## eta2-AlCu (C2/m), (100) face, 15.9 Å film
WC results
computed VBM–CBM gap: 0.00 eV
experimental value: bulk AlCu (C2/m): band gap = 0 eV (metallic, no gap)

## monoclinic Hf2TiS6 (C2/m), nanosheet, 1 layer
PBE+D3(BJ) results
computed VBM–CBM gap: 0.56 eV